Simulation summary

Crystal  System  Theory  Shortest bond length of Si at its most favourable position at the domain wall [Å]  Bader charge of Si at its most stable site at the domain wall [e]  Shortest bond length of Si in the energetically favored domain [Å]  Bader partial charge of the silicon atom in its preferred domain [e]
Si on the Hf sublattice at the 180° domain boundary on (110) in polar orthorhombic Hf$_{0.5}$Zr$_{0.5}$O$_2$ (Pca2_1, No. 29)  with the tetragonal pattern reversed and the polar layers in register, cations ordered in planes that alternate along c, charge 0, defect at (0, 0, 0) of the non-polar parent's cell, one defect per 74 Å² of wall  r2SCAN+rVV10  1.70  3.29  1.71  3.28